DFT results

[r2SCAN+rVV10//rev-vdW-DF2] Al-terminated θ-CuAl₂(001) precovered with 2.2 hfac per nm², with CH₃ adsorbed, 1.83 nm² cell, hfac: hexafluoroacetylacetonate (remark: the same calculation in rev-vdW-DF2 missed its lab check on clean surfaces; the surface itself rearranges; the layer rearranges into a lower form than its reference; the search may have missed a lower arrangement of the layer; the clean surface's cell may differ in width): change in adsorbate binding energy from the clean surface (positive = weakened, negative = strengthened) = 0.05 eV